formula  symmetry  theory  density of states within about 0.2 eV of the Fermi level [states/eV per atom]
Sc2AgSi2  P4/mbm  DFT-HSE06  0.383